Computed values

Mg3ZnO4 (space group P4/mmm), at 10 GPa; HSE06; calculated smallest direct gap 5.832 eV
cadmium zinc telluride (CdZnTe2) (space group P3m1); GW (G0W0 from PBE); calculated smallest direct gap 1.325 eV
TiSi2O6 (space group C2), (001) biaxial strain, ε = +1.6%; HSEsol; calculated smallest direct gap 6.026 eV
sodium lithium sulfide (NaLiS2) (space group P3m1), (0001) biaxial strain, ε = +0.5%; HSE06@PBE; calculated smallest direct gap 2.306 eV
tantalum vanadium molybdenum oxide (TaVMoO8) (space group Cm), at p = 5 GPa; PBEsol; calculated smallest direct gap 1.530 eV
Ca2GaSbO6 (space group P4/mmm); HSE06; calculated smallest direct gap 3.287 eV
mercury zinc selenide (HgZnSe2) (space group P3m1); r²SCAN0; calculated smallest direct gap 1.181 eV
cadmium zinc hafnium oxide (CdZnHf2O6) (space group R3); r²SCAN; calculated smallest direct gap 4.195 eV